Simulation summary

When ordered Cd₀.₄Hg₀.₆Te in R3m, #160 is calculated with r²SCAN+SOC, the mean atomic volume is 35.2 Å³ per atom. We ran r²SCAN on Zr₂Ni₂Ga in Cmmm, #65 and found that its formation enthalpy is -0.56 eV/atom. When magnesium sesquicarbide (Mg₂C₃) in C2/m, #12 is calculated with GGA-PBEsol, the calculated energy band gap is 1.67 eV. We ran HSE on BaSrNi₂Si₂ in Imma, #74 and found that its calculated energy band gap is 0.00 eV. When c-hafnium(IV) nitride (ε_[110] = +3%, uniaxial) is calculated with PET-MAD-S 1.6 (machine-learned potential), the lowest q = 0 optical phonon frequency ν_opt (minus sign if imaginary) is 79.23 1/cm. We ran r²SCAN+D3(BJ)-ATM+SOC on BaCaAg₂AsP in C2/m, #12 and found that its reciprocal of the direction-averaged inverse hole effective mass is 0.091 mₑ. When GaB₂N₂Sb in P3m1, #156 is calculated with DFT-LDA, the electronic DOS in a window of about ±0.4 eV centered on the Fermi energy is 0.154 states/eV per atom. We ran PET-OMat-S (machine-learned potential) on Sr2ZnNAs in P21/m and found that its lowest q = 0 optical phonon frequency ν_opt (minus sign if imaginary) is 67.00 1/cm, its κl,avg (300 K) is 2.837 W m⁻¹ K⁻¹ and its Tr(κL)/3 at 300 K with zero isotopic mass variance is 2.858 W m⁻¹ K⁻¹. When TiSi3C4 in P-4m2 is calculated with GFN1-xTB (tight binding), the bulk elastic modulus is 185 GPa. We ran GGA-PBEsol on Ta₂AlCo₅ in C222, #21 (uniaxially strained by +2.4% along [100], zero transverse strain) and found that its electronic DOS in a window of about ±0.2 eV centered on the Fermi energy is 0.932 states/eV per atom, its spin polarization around the Fermi energy is -33.67 %, its maximum local spin moment is 0.898 μ_B, its elastic strain energy is 8.097 meV/atom and its axial stress under uniaxial loading (tensile positive) is 8.435 GPa. When Cs2HfBr5I in I4mm (-2% uniaxial strain along [110]) is calculated with r²SCAN, the average lateral strain is 0.707 %. When SnGe₄Si in Imm2, #44 is calculated with DFT-LDA, the bulk elastic modulus is 70 GPa.